Compound  Symmetry  System  Method  Remark  Result  experimental value
ordered Ta0.5Nb0.5O2  P2_1/c  (010) in-plane biaxial strain of -1.5%  DFT (r2SCAN)  -  volume per atom 12 Å3/atom  -
GeO6Si2  C2  -  SevenNet-0 (machine-learned potential)  -  volume per atom 14 Å3/atom  -
Al3In2N8Y3  Cm  (001) in-plane biaxial strain of -1.6%  DFT (PBEsol)  doubtful  hole eff. mass (directional harmonic avg.) 0.674 mₑ  -
C6Si5Sn  P3m1  -  DFT (PBEsol)  -  volume per atom 11 Å3/atom  -
Ni3PdSi4  Pm  uniaxial [001] strain of +1.2%  DFT (r2SCAN)  -  cell parameter a 5.258 Å; lattice parameter b 3.320 Å; c-axis lattice parameter 5.824 Å; mass per unit volume 6.451 g/cm3; mean nearest-neighbour distance 2.305 Å; minimum first-shell coordination distance d_min of Ni 2.239 Å  -
Ga2Al2PAs3  P-4m2  -  HSE06@PBE  -  calculated minimum vertical band gap 1.934 eV  -
ordered Nb0.5Ta0.5C  P-6m2  -  PBEsol+SOC  doubtful: it includes the strain energy of another functional's geometry  ΔEf -0.4 eV per atom  -
O9Pb3Ti2Zr  P4mm  (001) in-plane biaxial strain of +1%  DFT (PBEsol)  -  calculated minimum vertical band gap 1.875 eV  -
Li6CSe  P-6m2  at 6 GPa  DFT (r2SCAN)  -  DOS within ~0.2 eV of EF 0.088 states/eV per atom  -
CoInPdZn  F-43m  at a pressure of 4 GPa  DFT (PBE)  -  magnetic moment per atom 0.3 μB/atom  -
Ca6O8Zr  Fm-3m  -  DFT (PBE)  -  calculated band gap 4.1 eV  -
AlLiLu4Se8  F-43m  (110) in-plane biaxial strain of -2.4%  PET-MAD-S 1.6 (machine-learned potential)  -  E(ε) − E(0) 8.751 meV atom⁻¹; mean in-plane normal stress in the tension-positive convention -2.253 GPa  -
O3-lithium cobaltate  -  +3% biaxial strain in (0001), no Poisson relaxation  DFT (PBE)  -  mean nearest-neighbour distance 2.012 Å; minimum first-shell coordination distance d_min of O 1.962 Å; d_max from O to its first coordination shell 2.162 Å  -
ordered CdSe0.25Te0.75  P3m1  (0001) in-plane biaxial strain of -2%  PBE0@PBE  -  calculated band gap 1.6 eV  -
In2GaAs3  Imm2  on the lattice of In2GaP3  DFT (PBEsol)  without LO-TO splitting  maximum zone-center phonon frequency (no LO-TO splitting) 293 cm^-1  -
cubic barium titanium oxide  Pm-3m  (001) in-plane biaxial strain of +1.2%  B3LYP  -  calculated band gap 3.2 eV  unstrained BaTiO3 (Pm-3m): band gap 3.41 eV (thermal gap from high-temperature equilibrium conductivity (above 600 C), conductivity minimum vs PO2)
IrPt  R-3m  -  SCAN  -  DOS within ~0.2 eV of EF 1.126 states/eV per atom; average Fermi velocity 5.517 10⁵ m/s  -
ordered Hf0.25Ti0.75Si  Pmc2_1  -  DFT (PBEsol)  -  ΔEf -0.9 eV per atom  -
ordered InP0.5As0.5  P-4m2  (001) in-plane biaxial strain of +3%  LAK  -  volume per atom 29 Å3/atom  -
N6Nb3Ti2W  P3m1  -  SevenNet-l3i5 (machine-learned potential)  -  ΔEf -1.0 eV per atom  -
SSe3VW  P3m1  -  rev-vdW-DF2  -  DOS within ~0.2 eV of EF 0.569 states/eV per atom; spin polarization around the Fermi energy -2.09 %; highest spin magnetic moment among all atomic sites 0.116 μB  -
Cu2GaInO4  P-6m2  uniaxial [0001] strain of -0.75%  DFT (PBE)  -  cell parameter a 3.196 Å; c-axis lattice parameter 23.11 Å; mass per unit volume 6.102 g/cm3; mean nearest-neighbour distance 1.915 Å; minimum first-shell coordination distance d_min of O 1.846 Å; d_max from O to its first coordination shell 2.075 Å  -
BiNbO6Pb2  Pmm2  -  DFT (PBEsol)  -  CBM effective mass 0.55 mₑ  -
ordered Cd0.5Hg0.5Se  P3m1  -  MACE-MPA-0 (machine-learned potential)  -  modulus of rigidity (Hill average) 12.81 GPa; Young's modulus (Voigt–Reuss–Hill average) 34.65 GPa; stiffness matrix element C11 56.68 GPa; stiffness matrix element C12 33.68 GPa; stiffness matrix element C13 25.77 GPa; stiffness matrix element C33 67.27 GPa  -
21R-carborundum  -  -  DFT (PBE)  -  ΔEf -0.3 eV per atom  SiC (phase not stated): formation enthalpy -0.338 eV/atom (298 K, marked uncertain)
kalsilite AlKO4Si  P31c  (0001) in-plane biaxial strain of -2%  AM05  -  calculated minimum vertical band gap 4.792 eV  -
Sc4Se3Te3  Pm  -  PET-OMAD-S (machine-learned potential)  -  ΔEf -1.4 eV per atom  -
AlBiO6Ru2  R3  -  DFT (r2SCAN)  -  DOS within ~0.2 eV of EF 0.840 states/eV per atom  -
IMgScSe2  P2/m  -  B3LYP  -  calculated band gap 2.4 eV  -
InGa4AlP6  R3  -2% biaxial strain in the (0001) plane  DFT (PBEsol)  -  static relative permittivity 12  -
ordered Ge1.5Si1.5N4  Pm  -  DFT (PBE)  -  cell parameter a 7.875 Å; lattice parameter b 3.014 Å; c-axis lattice parameter 7.881 Å; mass per unit volume 4.228 g/cm3; mean nearest-neighbour distance 1.772 Å; ∠(a, c) of the conventional cell 119.6 °  -
AsHfI  P3m1  (0001) in-plane biaxial strain of +2%  PBE+D3(BJ)  -  strain perpendicular to the (0001) plane -0.766 %  -